Calculated properties

NiAs-type NbS, (10-10) surface, 16.9-Å-thick slab by DFT (PBEsol) => density of states N(E) averaged over approximately E_F ± 0.2 eV 0.677 states/eV per atom
Mg2Ir3Sb in P-3m1, (10-10) surface, 15.3 Å film by rev-vdW-DF2 => density of states N(E) averaged over approximately E_F ± 0.2 eV 0.380 states/eV per atom
Mg₅Zn₄Al₄ in I4/m, (101) surface, 3.8-Å-thick slab by DFT (r2SCAN) (remark: doubtful) => density of states N(E) averaged over approximately E_F ± 0.2 eV 0.481 states/eV per atom
Ti₅MnIr₆ in P2/m, (001) surface, 6.6-Å-thick slab by DFT (r2SCAN) (remark: not the ground state) => density of states N(E) averaged over approximately E_F ± 0.2 eV 0.648 states/eV per atom, spin polarisation of the electronic states near the Fermi level 23.43 %, largest atomic spin magnetic moment 3.697 μ_B
CsCl-type ThSe, (110) surface, 10.2-Å-thick slab by DFT (r2SCAN) => density of states N(E) averaged over approximately E_F ± 0.2 eV 1.113 states/eV per atom
CaPtAl, (100) thin film, ca. 7 Å thick, outermost aluminum exchanged for gallium by hybrid DFT (HSE06) => density of states N(E) averaged over approximately E_F ± 0.2 eV 0.326 states/eV per atom
LaRhSn₂ in Cmcm by r2SCAN+D3(BJ)-ATM => density of states N(E) averaged over approximately E_F ± 0.2 eV 0.441 states/eV per atom
Pt₅Pd₄ in Immm by vdW-DF-cx => density of states N(E) averaged over approximately E_F ± 0.2 eV 1.990 states/eV per atom